According to DFT-HSE06, YMg3Pt4Sb4 [#215] (remark: doubtful: it includes the strain energy of another functional's geometry) has a mixing enthalpy with respect to F-43m MgPtSb and F-43m YPtSb of 34.52 meV/atom.